Simulation summary

Calculations on the (001) surface of Cu2CdSnTeSe3 (space group Cm) with r²SCAN+rVV10 (remark: from the mean of two faces 0.3 eV apart) yield an E_vac − E_CBM (semilocal DFT) of 4.73 eV and a semilocal IP of 4.83 eV.
With DFT (r2SCAN), we obtain for the (331) La2Rh6P surface (space group Fm-3m) an E_vac − E_F of 3.63 eV.
Calculations on the (113) Cu2Te3 surface (space group C2/m) with optB86b-vdW yield a specific surface energy of 0.43 J/m2.
Calculations on CuHg2AlS4 (space group I-42m) with DFT (r2SCAN) yield a shear modulus of elasticity of 21 GPa and an E of 59 GPa.
Calculations on melilite-type Sr2MnSi2O7 with r²SCAN+U+rVV10 yield a formation energy per atom of -3.13 eV/atom.
With DFT (r2SCAN), we obtain for orthorhombic ZnGeN2 (space group Pna21) (no spin) a formation energy per atom of -0.34 eV/atom.
Calculations on Tm2MgS4 (space group Fd-3m) with derived from HSE06, and from the study of doping limits (r²SCAN, against HSE06's band edges) yield a Fermi energy range ΔE_F between the two doping limits of 2.88 eV.
With r²SCAN+rVV10, we obtain for PbDy4Te3 (space group Cmmm) a crystallographic density D_x of 8.80 g/cm³, a decomposition energy ΔE_d (compound minus competing phases) of 7 meV atom⁻¹ and a density of states at the Fermi level of 0.37 per eV per atom.
With DFT (r2SCAN), we obtain for Ni13In9 (space group C2/m) a bulk elastic modulus of 141 GPa.
With DFT (r2SCAN), we obtain for PbLa2Te4 (space group I-42d) a crystallographic density D_x of 7.07 g/cm³, a decomposition energy ΔE_d (compound minus competing phases) of 41 meV atom⁻¹ and an energy of cohesion of 4.27 eV/atom.
With r²SCAN, against HSE06's band edges, we obtain for a Cu interstitial defect in chalcopyrite ZnSiAs2 (space group I-42d) an E_C − E_D of 0.28 eV, a depth of the defect's deepest level from the nearer band edge of 0.28 eV and an acceptor level above the VBM of 1.59 eV.
Calculations on AgAu3In4Te8 (space group P1) with r²SCAN+rVV10 yield a crystallographic density D_x of 6.87 g/cm³ and an energy of cohesion of 3.09 eV/atom.
With DFT (r2SCAN), we obtain for K2ZnO2 (space group Ibam) a formation energy per atom of -1.48 eV/atom.
Calculations on Pu2Ga (space group P63/mmc) with DFT (r2SCAN) yield an average volume per atom of 24.4 Å3/atom.
With DFT (r2SCAN), we obtain for AgCd2AlS4 (space group I-42m) a crystallographic density D_x of 4.35 g/cm³, a decomposition energy ΔE_d (compound minus competing phases) of 0 meV atom⁻¹ and an energy of cohesion of 3.41 eV/atom.
Calculations on the (111) Lu2O3 surface (space group Ia-3) with r²SCAN+rVV10 yield an E_vac − E_CBM (semilocal DFT) of 2.08 eV and a semilocal IP of 6.11 eV. When Lu2O3 (Ia-3) is measured, the electron affinity is 2 eV.
Calculations on the (111) Gd3MgO surface (space group Pm-3m) with r²SCAN+rVV10 yield a specific surface energy of 1.07 J/m2.
With r²SCAN+rVV10, we obtain for Sc4SbTe3 (space group I4/mmm) a degree of elongation of the equilibrium particle shape of 1, a flatness of the equilibrium crystal habit of 1.089, a fraction of the Wulff shape covered by the predominant {hkl} family of 60 %, a weighted surface energy of the Wulff shape of 0.61 J/m2, a formation energy of a 5 nm nanoparticle of -1.135 eV/atom and an ECS sphericity of 0.83.
With DFT (r2SCAN), we obtain for HoMn6Ge6 (space group P6/mmm) (remark: 4f moments left out) a max. atomic moment of 2.45 Bohr magnetons, a saturation magnetic polarisation J_s of 0.00 T, an absolute DOS spin polarization at E_F of 0.00 % and a lowest energy among non-FM spin configurations, referenced to FM of -19 meV per magnetic atom.
With DFT (r2SCAN), we obtain for La4Zn3O9 (space group C2/c) a shear modulus of elasticity of 28 GPa and an E of 73 GPa.
Calculations on the (010) wurtzstannite Cu2HgGeS4 surface with DFT (r2SCAN) yield a specific surface energy of 0.23 J/m2.
With r²SCAN+rVV10, we obtain for Rb2CuTaTe4 (space group Fddd) a shear modulus of elasticity of 7 GPa and an E of 18 GPa.
With DFT (r2SCAN), we obtain for the (101) Y3NiRh surface (space group P2_1/m) (no spin) a specific surface energy of 1.06 J/m2.
Calculations on the (0001) Y4As3 surface (space group R-3m) with r²SCAN+D4 yield a specific surface energy of 0.85 J/m2.
Calculations on TlHoS2 (space group R-3m) with r²SCAN+rVV10 yield an average volume per atom of 25.4 Å3/atom.
With r²SCAN+U+rVV10, we obtain for Li3CrV2O6 (space group C2/m) a shear modulus of elasticity of 87 GPa and an E of 215 GPa.
Calculations on MgNi2P (space group Pnma) with DFT (r2SCAN) yield a formation energy per atom of -0.58 eV/atom.
With DFT (r2SCAN), we obtain for Y2MgO (space group R-3m) a formation energy per atom of -1.49 eV/atom.
With hybrid DFT (HSE06), we obtain for Ag2SnTeSe2 (space group Cmc21) a calculated VBM–CBM gap of 0.75 eV.
With DFT (r2SCAN), we obtain for Ba24Hf5WO36 (space group P-3) a calculated VBM–CBM gap of 0.48 eV.
Calculations on the (120) ordered ZnTe0.2Se0.8 surface (space group I-4) with DFT (r2SCAN) yield an ionization potential of 5.82 eV.
With r²SCAN+rVV10, we obtain for TbAs3S6 (space group P2_1/m) a formation energy per atom of -0.70 eV/atom.